Computed values

We ran RPBE on V₂O₅ (divanadium pentoxide) (I4/mmm, no. 139) (remark: doubtful: it includes the strain energy of another functional's geometry) and found that its formation energy is -1.99 eV/atom. Experiment gives V2O5 (Pmmn) a formation enthalpy of -1551.3 kJ/mol (298 K).